With ωB97X-D3(BJ), we obtain for the product complex of the gas-phase reaction Hf(N(CH3)2)3Cp + HOSiH2OSiH2OH → Hf(OSiH2OSiH2OH)(N(CH3)2)2Cp + HN(CH3)2 (singlet; second reactant: a molecular model of a pair of neighbouring silanols; surface modeled: silica) an entropy with respect to the infinitely separated reactants (298 K, 1 bar) of -244.3 J/(mol K) and a Hirshfeld charge of the first reactant fragment of 0.36 e.